Calculated properties

formula; space group; system; theory; remark; result
SnZrTe4; #10; 2D form, 1 layer; r2SCAN+D3(BJ); doubtful; density of states within about 0.2 eV of the Fermi level 0.252 states/eV per atom
Ag2LaSrGe2(11-20); #164; 9.1 Å film; DFT (PBEsol); -; density of states within about 0.2 eV of the Fermi level 0.676 states/eV per atom
Ga3AuRh(110); #12; 13.1 Å film; DFT (PBEsol); -; density of states within about 0.2 eV of the Fermi level 0.356 states/eV per atom
CrMoNb6(100); #139; 11.3 Å film; DFT-LDA; -; density of states within about 0.2 eV of the Fermi level 1.108 states/eV per atom
SnHgCa; #186; -; r2SCAN-L; -; density of states within about 0.2 eV of the Fermi level 0.136 states/eV per atom
Nb5Ta4(10-10); #164; 16.1 Å film; HSE06 hybrid DFT; -; density of states within about 0.2 eV of the Fermi level 1.079 states/eV per atom
TiCoP; Pnma; (001) surface, 6.8 Å film; r2SCAN meta-GGA; -; density of states within about 0.2 eV of the Fermi level 0.850 states/eV per atom
Cr7Mo6(10-11); #166; 4.1 Å film; DFT (PBEsol); doubtful; "density of states within about 0.2 eV of the Fermi level 1.441 states/eV per atom; spin polarisation near the Fermi level 1.71 %; largest spin moment on one atom 2.255 μB"
rock salt plutonium antimonide(001); -; 12.3 Å film; DFT (PBEsol); -; "density of states within about 0.2 eV of the Fermi level 4.897 states/eV per atom; spin polarisation near the Fermi level 97.08 %; largest spin moment on one atom 4.915 μB"
AlCu6(11-20); #166; 3.9 Å film; r2SCAN meta-GGA; -; density of states within about 0.2 eV of the Fermi level 0.364 states/eV per atom
Al2NiSr(110); #63; 7.7 Å film; HLE17; -; density of states within about 0.2 eV of the Fermi level 0.462 states/eV per atom
Zn8Hf; #139; -; r2SCAN+SOC; -; density of states within about 0.2 eV of the Fermi level 0.315 states/eV per atom
MnYSiN; -; (100) slab, about 7 Å thick (on the ordered crystal's own axes), with Co for the outermost Mn; r2SCAN meta-GGA; -; "density of states within about 0.2 eV of the Fermi level 0.301 states/eV per atom; spin polarisation near the Fermi level -39.14 %; largest spin moment on one atom 2.430 μB"
Cu4AuSc5; #123; -; DFT (PBEsol); -; "density of states within about 0.2 eV of the Fermi level 0.728 states/eV per atom; shear modulus (Hill average) 44.03 GPa; Young's modulus (Hill average) 115.4 GPa; elastic constant C11 147.4 GPa; elastic constant C12 74.03 GPa; elastic constant C13 81.88 GPa"
Sn6Au3Pd(11-20); #156; 9.0 Å film; HSE06 hybrid DFT; doubtful; density of states within about 0.2 eV of the Fermi level 0.286 states/eV per atom
Al3PdCa3Ge2(10-10); #189; 12.0 Å film; HSE06 hybrid DFT; -; density of states within about 0.2 eV of the Fermi level 0.445 states/eV per atom
ZnZr3N(110); #63; 6.4 Å film; HSE06 hybrid DFT; -; density of states within about 0.2 eV of the Fermi level 0.765 states/eV per atom
NiRhTi2Sb2(11-20); #160; 6.3 Å film; DFT (PBEsol); -; density of states within about 0.2 eV of the Fermi level 0.687 states/eV per atom
InLa3Mg2(110); #123; 8.3 Å film; r2SCAN meta-GGA; -; density of states within about 0.2 eV of the Fermi level 1.142 states/eV per atom
V8Au; I4/mmm; (110) surface, 12.5 Å film; r2SCAN meta-GGA; -; density of states within about 0.2 eV of the Fermi level 1.252 states/eV per atom
GaBa2Se(001); #63; 6.8 Å film; DFT (PBEsol); -; density of states within about 0.2 eV of the Fermi level 0.672 states/eV per atom
MoCoNi2; -; (001) film, about 8 Å thick ({0001} on the underlying hexagonal axes); r2SCAN meta-GGA; -; density of states within about 0.2 eV of the Fermi level 0.817 states/eV per atom
AlNiLaMg; -; (110) slab, about 8 Å thick (on the ordered crystal's own axes), with In for the outermost Al; WC; -; density of states within about 0.2 eV of the Fermi level 0.757 states/eV per atom
GaRh3(111); #221; 10.9 Å film; DFT-LDA; -; density of states within about 0.2 eV of the Fermi level 1.330 states/eV per atom
LaIr; P63/mmc; (10-10) surface, 11.5 Å film; r2SCAN+SOC; -; density of states within about 0.2 eV of the Fermi level 0.596 states/eV per atom
Al5CuRu4; -; (110) slab, about 9 Å thick ({310} on the underlying cubic axes), with Ir for the outermost Ru; DFT (PBEsol); -; density of states within about 0.2 eV of the Fermi level 0.594 states/eV per atom
Sn4Ir4In2Ca; -; (001) slab, about 14 Å thick (on the ordered crystal's own axes), with Ge for the outermost Sn; DFT-LDA; -; density of states within about 0.2 eV of the Fermi level 0.442 states/eV per atom
iron hemiboride (Fe2B); #140; (100) slab, 7.5 Å film; HSE06 hybrid DFT; -; "density of states within about 0.2 eV of the Fermi level 0.266 states/eV per atom; spin polarisation near the Fermi level -8.73 %; largest spin moment on one atom 2.937 μB"
Hf2ZnN; -; (11-20) film, about 10 Å thick (on the ordered crystal's own axes), with Mg for the outermost Zn; HSE06 hybrid DFT; -; density of states within about 0.2 eV of the Fermi level 0.351 states/eV per atom
PdS; P63/mmc; -; DFT-LDA; -; "density of states within about 0.2 eV of the Fermi level 0.500 states/eV per atom; mean Fermi velocity 3.611 10⁵ m/s"
GaAuPd2Sc4; #166; -; HSE06 hybrid DFT; -; density of states within about 0.2 eV of the Fermi level 0.493 states/eV per atom
Ru3Ta; #194; -; v2-sregTM; -; density of states within about 0.2 eV of the Fermi level 1.187 states/eV per atom